{"formula": "interstitial H near the interface of SiO2 on the polar faces of Al0.25Ga0.75N", "case": "3.6 Å into the amorphous SiO2 from interface 1, the metal face, (0001), of Al0.25Ga0.75N against SiO2, bonded to 1 O at charge +1, bonded to 1 Si at charge -1", "xc": "HISS", "remark": "one site in one model; one charge is only metastable; the defect moves or rebonds away from this site; not converged with the cell's size; its depth differs with its charge; the same calculation in HSE06 missed its lab check", "energy of the +1/0 transition level relative to the valence-band edge of Al0.25Ga0.75N [eV]": 4.91}